{"formula": "H-terminated Si0.5Ge0.5(100)-(2×1) (one H per dimer atom)", "case": "reaction Mo(CO)6 → Mo(CO)5* + CO, 1.22 nm² supercell", "xc": "optB88-vdW//r2SCAN+rVV10", "remark": "r2SCAN+rVV10 missed its lab check on barriers; one random arrangement of the alloy", "energy barrier with respect to the adsorbed state [eV]": 1.32, "transition-state energy referenced to the reactants at infinite separation [eV]": 0.78}
{"formula": "ferroelectric orthorhombic hafnium oxide", "case": "O interstitial neighboring Hf-site Ti, lowest-energy configuration for each charge state", "xc": "DD-r2SCAN", "remark": "not checked against measurements", "lowest of the three principal elastic dipole components, charge -2, Fermi level pinned to the VBM (positive = lattice dilation) [eV]": -2.6, "middle eigenvalue of the elastic dipole tensor, charge state -2, EF at the valence band maximum (positive for lattice expansion) [eV]": 7.4, "highest principal component of the elastic dipole tensor, P_max (charge state -2, Fermi level at the valence band maximum, positive for expansion of the host) [eV]": 18.4}
{"formula": "originally adsorbate-free Si(100) with buckled dimer rows in p(2×2) order, with 8.5 H nm⁻² added by adsorption", "case": "reaction H(g) → H(surface), 1.18 nm² surface cell", "xc": "RPBE//r2SCAN+rVV10", "remark": "r2SCAN+rVV10 missed its lab check on metals; a rebuilt layer, which a real surface needn't reach", "mean reaction energy between zero coverage and this coverage [eV]": -2.98}
{"formula": "TaCl4", "sg": "C2/m", "xc": "RPBE//rev-vdW-DF2", "remark": "not checked against measurements", "heat of formation at 298 K from solid tantalum and Cl2 gas at 1 bar, with harmonic phonons [eV/atom]": -1.212}
{"formula": "tetragonal ZrO2 (P42/nmc) with cation sites 6.25% occupied by Sn and O sites 1.56% vacant, uncompensated", "case": "zero pressure, one Zr30Sn2O63 SQS", "xc": "r2SCAN+rVV10", "remark": "not checked against measurements", "K_VRH [GPa]": 183, "shear modulus (Voigt–Reuss–Hill average) [GPa]": 65}
{"formula": "bare Pt(111)", "case": "reaction [C2H3O2]* + MoCl5 → Cl* + [C2H3O2]MoCl4* at a full inhibitor layer of acetic acid (bound by AcOH → C2H3O2* + ½ H2; 7.2 per nm²), less one molecule per cell,, 1.67 nm² cell", "xc": "rev-vdW-DF2//r2SCAN+rVV10", "remark": "not checked against measurements; the adsorbed precursor is ionized, so this holds only at about one per cell", "energy barrier with respect to the adsorbed state [eV]": 0.95}
{"formula": "H-covered Si(001)-2×1, with one C atom just under the site", "case": "reaction Si2H6(g) + H* → SiH3* + SiH4(g) (exchange with a surface group; the molecule's Si atom gives one of its own H atoms to the leaving group, and takes the surface's) at a surface Si atom, 2.36 nm² cell", "xc": "r2SCAN+rVV10", "remark": "not checked against measurements", "activation energy with respect to the adsorbed reactant [eV]": 1.94, "apparent barrier referenced to separated reactants [eV]": 1.63, "activation energy of the reverse reaction starting from the adsorbed products [eV]": 1.95, "maximum uphill energy along the full pathway through desorption, from any state to any later one [eV]": 1.94}
{"formula": "gas-phase reaction Ru(C6H6)(C4H6) → Ru(C6H6) + butadiene", "case": "C4H6: butadiene", "xc": "PBE0-D3(BJ)", "minimum Ru-C distance to the leaving ligand in the reactant [Å]": 2.122, "upper end of the range of Ru–C distances to the leaving ligand in the optimized reactant structure [Å]": 2.150, "total Wiberg-Mayer bond index to the leaving ligand": 2.01, "net Bader charge on the leaving group in the reactant [e]": -0.44, "bond snapping energy (electronic, unrelaxed fragments) [kJ/mol]": 543}
{"formula": "monoclinic zirconia", "sg": "P2_1/c, No. 14", "case": "Zr-site Li, N↑ − N↓ equivalent to 1 μB at q = 0 and 0 μB at q = -1", "xc": "DFT (r2SCAN)", "remark": "such barriers missed their lab check, and real ones can be far lower", "classical electron-capture energy barrier from the crossing of the configuration-coordinate curves, initial charge 0 [eV]": 0.85}
{"formula": "gaseous MoH2", "case": "name: molybdenum dihydride", "xc": "ωB97X-D3(BJ)", "Mo–H interatomic distance (central atom to ligand) [Å]": 1.714, "H–Mo–H valence angle [°]": 109}
{"formula": "isolated W adatom on Ru(0001) under 3% biaxial compressive strain", "xc": "r2SCAN+rVV10", "shortest distance to an Ru atom at the most stable adsorption site [Å]": 2.33, "height h at the preferred adsorption site, above the top atom of the clean surface [Å]": 1.80, "Bader charge at the preferred adsorption site [e]": 0.52, "magnitude of the Hirshfeld atomic spin population N↑ − N↓ of the adatom at the minimum-energy site [μ_B]": 0.00, "hcp-site energy referenced to the fcc site [eV]": -0.461}
{"formula": "Ir(111)-(2×2) with 0.25 ML of O in fcc sites", "case": "surface Ir atom (bonded to 9 Ir, and to N of the adsorbate; 1.2 Å below the adsorbate-free surface's top heavy atom) beside reacted pyridine (split into C5H4N (on Ir and O) and H (on Ir)), adsorbate coverage of 0.98 per nm²", "xc": "r2SCAN on r2SCAN+rVV10 geometries", "remark": "other products may be lower", "ground-state QTAIM charge of Ir [e]": 0.17, "Bader charge on core-ionised Ir, counting the hole's positive charge [e]": 0.00}
{"formula": "interstitial H in amorphous In-Ga-Zn oxide (In:Ga:Zn = 3:1:1)", "case": "168-atom sample no. 2, Fermi level at the conduction band minimum, against ½H2", "xc": "HISS", "remark": "a learned potential made the glass; the activation energy is too high, to judge by measurements; the highest saddle's energy is only estimated", "formation plus migration energy for long-range diffusion, from the lowest-energy site, charge state +1 [eV]": 0.52}
{"formula": "β-Si3N4(0001) (NH2: 6.0 nm⁻², NH: 6.0 nm⁻²)", "case": "etch step (*N)2(*NH)Si(OH) + HF(g) → (*N)(*NH)SiF(OH) + *NH (HF breaking the Si-N back bond (to *N)), 1.50 nm² surface cell", "xc": "transition-state theory on HSE06-D3(BJ)//r2SCAN+rVV10", "remark": "r2SCAN+rVV10 missed its lab check on barriers; a higher saddle may lie on the way", "log10 reaction rate (s⁻¹ per free site, from gas, 1 Torr, 250 °C)": -11.6, "log10 reaction rate (s⁻¹ per free site, from gas, 1 Torr, 600 °C)": -6.0, "log10 k (k in s⁻¹, reaction from the adsorbed state, 25 °C)": -23.0, "log10 k (k in s⁻¹, reaction from the adsorbed state, 250 °C)": -7.8, "log10 k (k in s⁻¹, reaction from the adsorbed state, 600 °C)": 0.3}
{"formula": "an isolated pair of neutral Ar and Ti atoms", "case": "lowest electronic state found, head-on collision, by centre-of-mass energy", "xc": "scalar-relativistic MP2", "remark": "not checked against measurements", "distance of closest approach r0 at E = 1000 eV [Å]": 0.4738, "distance of closest approach r0 at E = 3000 eV [Å]": 0.3103}
{"formula": "the reaction Cu(acac)2* → Cu(acac)* + acac* on Al-terminated θ-CuAl2(001) precovered with 10.9 O per nm²", "case": "1.83 nm² cell, acac: acetylacetonate", "xc": "r2SCAN+rVV10//rev-vdW-DF2", "remark": "the same calculation in rev-vdW-DF2 missed its lab check on clean surfaces' barriers; the layer has a lower arrangement that the search missed; the surface itself rearranges; counts from the reactant's rearranged layer; the top may be too high, as its layer is in a higher form than the reactant's; only an estimate, as no saddle converged; it binds differently on the clean surface; the clean surface's cell may differ in width; the clean surface's value is doubtful; further bonds break past the saddle", "difference in gas-referenced transition-state energy between the covered and clean surfaces (covered − clean) [eV]": -0.22}
{"formula": "α-cristobalite SiO2(101) surface with 2.4 OSi(CH3)3 and 2.4 OH groups per nm²", "case": "surface Si atom (bonded to O and 2 C, and to O of the adsorbate; 1.4 Å below the adsorbate-free surface's top heavy atom) beside reacted acetic acid (turned into C3H7O2 (with CH3 from the slab, on Si)), adsorbate coverage of 0.61 per nm²", "xc": "r2SCAN ΔSCF on r2SCAN+rVV10 geometries", "remark": "its lab check passed, but had no case like this; one of several forms of this termination; other products may be lower", "binding energy Eb of the silicon 2p3/2 level with respect to the vacuum level of the surface without adsorbates (calibrated to one measured line) [eV]": 106.52, "silicon 2p3/2 core-electron binding energy shift (ΔCEBE) from the same level in the substrate [eV]": -1.32, "initial-state contribution to the Si 2p3/2 core-level shift relative to the substrate peak [eV]": -1.14, "final-state term of ΔEB(Si 2p3/2) relative to the substrate peak [eV]": -0.18}
{"formula": "vanadium disilicide", "sg": "P6_222, No. 180", "case": "Si-site Co", "xc": "DFT (PBEsol)", "remark": "not checked against measurements; it's magnetic in only some functionals", "E_f − E_f,min for Co sites, V-rich limit bounded by zero native defect formation energy [eV]": 0.00, "E_f − E_f,min for Co sites, Si-rich limit bounded by zero native defect formation energy [eV]": 4.22, "relative formation energy of Co (most stable site = 0) at chemical potentials midway between the two limits [eV]": 1.56}
{"formula": "cubic dititanium carbide", "case": "at the r2SCAN equilibrium geometry", "xc": "r2SCAN + Boltzmann transport with a constant mean free path", "remark": "this method missed its lab check; the bands' parts of the mean Hall coefficient nearly cancel, so unequal scattering could change even its sign", "ordinary Hall coefficient R0 in the weak-field limit at 295 K (negative for electron-like carriers) [×10⁻¹⁰ m³/C]": 1.84}
{"formula": "the transition state of the gas-phase protolysis Ir(CH2CHCH2)(CO)3 + HCl → IrCl(CO)3 + CH3CHCH2", "case": "singlet path", "xc": "ωB97X-D3(BJ)", "imag. freq. (abs. value) [1/cm]": 977, "q_Hirshfeld (first reactant fragment) [e]": 0.09}
{"formula": "amorphous InGaZnO4 of low density (5.24 g/cm³)", "case": "O atom (bonded to 2 Ga and 1 Zn at 1.82 to 1.97 Å), defect-free, quenched sample 8", "xc": "DFT (r2SCAN)", "remark": "such values missed their lab check; a learned potential made the glass", "¹⁷O C_Q [MHz]": 4.67, "quadrupolar asymmetry parameter ηQ": 0.67}
{"formula": "gas-phase ion-pair formation e⁻ + NHMe → CH3⁺ + NH⁻ + e⁻", "case": "parent molecule: methylaminyl radical", "xc": "ωB97M-V//ωB97X-D3(BJ)", "remark": "not checked against measurements", "thermochemical threshold at 0 K [eV]": 12.78}
{"formula": "amorphous Al2O3 with 7.2 F atoms/nm²", "case": "reacted InMe3 (split into C2H6In (on F) and CH3 (on Al)), adsorbate coverage of 0.90 per nm²", "xc": "r2SCAN on r2SCAN+rVV10 geometries", "remark": "one small patch, and a learned potential made the glass; the surface is metastable, as it has a lower form; other products may be lower", "adsorbate-induced vacuum level shift relative to the adsorbate-free surface [eV]": -1.65}
{"formula": "bare bixbyite In2O3(111)", "case": "reaction In* + 3 HCl(g) + PMe3(g) → In vacancy holding 3 H + InCl3(PMe3)(g) at a top In atom (originally bonded to 5 O), 1.78 nm² cell", "xc": "ωB97M-V//r2SCAN+rVV10", "remark": "not checked against measurements; the last uptake includes an O atom's return to its site", "energy of the overall reaction per atom removed [eV]": -2.83}
{"formula": "SnO2 (P42/mnm) heavily doped with Sb to 1.7×10²¹ cm⁻³ (6.25% substitution of Sn)", "case": "periodic dopants in the neutral charge state, lattice vectors of the r2SCAN-relaxed undoped host, spin-orbit effects omitted", "xc": "TASK on r2SCAN geometries", "remark": "not checked against measurements", "EF − E_CBM of the pure host at equal electron concentration with a homogeneous compensating background charge [eV]": 1.505}
{"formula": "isolated neutral I–Hg atom pair", "case": "lowest state identified, atoms colliding head-on, vs. initial relative kinetic energy", "xc": "scalar-relativistic Hartree-Fock", "remark": "not checked against measurements", "distance of closest approach r0 at E = 1 eV [Å]": 2.284, "distance of closest approach r0 at E = 3 eV [Å]": 2.112, "distance of closest approach r0 at E = 10 eV [Å]": 1.860, "distance of closest approach r0 at E = 30 eV [Å]": 1.595, "distance of closest approach r0 at E = 100 eV [Å]": 1.300, "distance of closest approach r0 at E = 300 eV [Å]": 1.047}
{"formula": "elementary step CHCCH* + * → CHC* + CH* on Si-terminated CoSi2(111)", "xc": "r2SCAN+rVV10//rev-vdW-DF2", "remark": "the same calculation in rev-vdW-DF2 missed its lab check", "reaction barrier measured from the adsorbed reactant [eV]": 1.49}
{"formula": "BPSG oxide with atomic ratios B/Si = 3/14 and P/Si = 2/14 (simulation cell Si28B6P4O75)", "case": "one CO2 molecule, migration saddle point at a single cell's bottleneck, within a ring of 8 Si, 1 B, 2 P and 11 O, nearest atom of the unperturbed glass 1.85 Å from the center, C–O the shortest contact at 2.52 Å", "xc": "r2SCAN+rVV10", "remark": "the glass is a bond-switching model", "QTAIM charge of the molecule [e]": -0.03, "maximum bond length in the molecule [Å]": 1.168, "maximum displacement magnitude among the glass matrix atoms [Å]": 0.69, "strain energy E_strain of the host glass [eV]": 0.32}
{"formula": "hafnium silicate", "sg": "I4_1/amd, No. 141", "case": "Si-site P, charge 0, spin 1/2, about C2 symmetry, nucleus: Si with 4 O at 1.62 to 1.63 Å, 5.5 Å from the atom with the most spin, mean of 2 alike", "xc": "PBEsol on HSE06 geometries", "remark": "this charge is never the stable one; the isotropic part lacks core polarization", "²⁹Si a_iso [MHz]": -2.04, "axial component b of the ²⁹Si hyperfine tensor (A∥ = a + 2b) [MHz]": -0.22}
{"formula": "a shorted capacitor of wurtzite Al0.67Sc0.33N (0001) between N-ended ZrN(111) electrodes", "case": "8 cation planes thick, ordered alloy with zigzag chains of the rarer cation, rock-salt ZrN strained to fit the film, abrupt single-domain model, at the interface that the polarization points toward", "xc": "r2SCAN+rVV10", "remark": "not checked against measurements; an electrode reconstructed", "areal density of contacts between aluminum in the film and nitrogen in the electrode [per nm²]": 7.2, "shortest distance from a film aluminum atom to an electrode nitrogen atom [Å]": 1.92, "mean contact distance d(Al_film–N_electrode) [Å]": 1.92, "areal density of contacts between scandium in the film and nitrogen in the electrode [per nm²]": 3.6, "shortest distance from a film scandium atom to an electrode nitrogen atom [Å]": 2.13, "mean contact distance d(Sc_film–N_electrode) [Å]": 2.13}
{"formula": "gaseous NiHCl", "case": "name: chlorohydridonickel", "xc": "ωB97M-V without VV10//ωB97X-D3(BJ)", "remark": "not checked against measurements", "mean electronic polarisability at zero frequency [Å³]": 6.72}
{"formula": "reaction Rh(EtCp)* → Rh(cyclo[C(CHCH3)CHCHCHCH])* + H* on Rh(111) precovered with 3.0 I per nm²", "case": "surface cell area 1.01 nm²", "xc": "rev-vdW-DF2", "remark": "this method missed its lab check on clean surfaces' barriers", "reaction barrier measured from the adsorbed reactant [eV]": 0.86, "reverse activation barrier from the separately adsorbed products [eV]": 1.04, "difference in gas-referenced transition-state energy between the covered and clean surfaces (covered − clean) [eV]": 0.17}